| Crystal | Space group | System | Method | Defect formation enthalpy ΔH$_f$ [eV] |
|---|---|---|---|---|
| Al$_3$As$_7$In$_4$ | No. 44 | V$_{In}^{0}$ (site 1 of 2), 28-atom simulation cell, with respect to the elemental phases | PET-MAD-S 1.6 (machine-learned potential) | 3.94 |
| IrYZn$_4$ | No. 216 | Ir$_{Zn}^{0}$, 24-atom simulation cell, with respect to the elemental phases | DFT-PBEsol | 1.04 |